LDA run on Ti2Se3 (P21/m), neutral Ti interstitial, 30-atom cell finished: density of states N(E) averaged over approximately EF ± 0.4 eV = 0.791 states/eV per atom
HSE06 run on LaIrPdAs2 (P4/nmm) finished: density of states N(E) averaged over approximately EF ± 0.4 eV = 0.327 states/eV per atom
r2SCAN+SOC run on MoPt4 (I4/m), (100) surface, 15.5 Å film finished: density of states N(E) averaged over approximately EF ± 0.2 eV = 0.782 states/eV per atom
PBEsol run on Cu4Hg2SnGeS8 (Amm2) finished: V/N = 20.2 A^3/atom
HSE06 run on rock salt CdSe, Zn replacing Cd, site fraction 1/16 finished: density of states N(E) averaged over approximately EF ± 0.4 eV = 0.089 states/eV per atom
HSE06 run on Ca₂TiNi₃As₄ (C222, no. 21), Si replacing As (site 3 of 3), site fraction 1/12 (remark: doubtful: the average over energy may be far from the value at the Fermi level itself, and can even change the other way) finished: density of states N(E) averaged over approximately EF ± 0.4 eV = 0.296 states/eV per atom
PBEsol run on WMn₂Si (Cmmm, no. 65) finished: Voigt–Reuss–Hill shear modulus = 146.8 GPa, Hill-averaged Young's modulus = 376.8 GPa, isotropic Poisson ratio (VRH) = 0.284, longitudinal wave speed cL in a polycrystal = 6.562 km s⁻¹, aggregate shear-wave velocity VS = 3.606 km s⁻¹, θD from the mean sound velocity = 525.1 K
r2SCAN+rVV10 run on α-MoB2 (P6/mmm), neutral Mo vacancy, 24-atom cell (remark: doubtful: the average over energy may be far from the value at the Fermi level itself, and can even change the other way) finished: density of states N(E) averaged over approximately EF ± 0.4 eV = 0.437 states/eV per atom
MS1 run on vacancy-ordered double perovskite Rb₂ZrCl₆ finished: E_form = -2.10 eV/atom
r²SCAN run on CoPtNi₆ (P6̄m2, no. 187), neutral H at an interstitial site, periodic cell with 24 atoms finished: density of states N(E) averaged over approximately EF ± 0.4 eV = 1.202 states/eV per atom, spin polarization ratio near the Fermi energy = -74.36 %, total magnetization of the cell = 19.67 Bohr magnetons, largest atomic spin magnetic moment = 2.107 Bohr magnetons
HSE06 run on La₃RhIn₃Sn₂ (P6̄2m, no. 189), (101̄0) face, 13.3 Å thick layer (remark: doubtful: it includes the strain energy of another functional's geometry) finished: E_surf = 0.82 J/m2
r²SCAN run on Pb2CdSeTe2 (C2/m), (110) surface, 8.3 Å film finished: electron affinity χ = 3.44 eV
PBEsol+DMFT run on CoPt₂Ni (I4/mmm, no. 139), (100) face, 3.8 Å thick layer finished: maximum dynamically screened moment of a d shell in the paramagnetic state = 1.909 Bohr magnetons, maximum short-time (τ = 0) d-shell moment = 2.037 Bohr magnetons
PBEsol run on USbS (P4/nmm, no. 129), (100) face, 4.0 Å thick layer finished: E_surf = 0.84 J/m2
PBEsol run on Sc₂Pt₄AlGe (Amm2, no. 38), neutral Pt monovacancy (next to 1 Al, 2 Ge, 4 Pt and 4 Sc), 24-atom host supercell, chemical potentials taken from the elemental phases finished: defect formation enthalpy ΔHf = 2.23 eV
HISS run on TiTa₂W₅ (I4/mmm, no. 139) finished: density of states N(E) averaged over approximately EF ± 0.4 eV = 0.702 states/eV per atom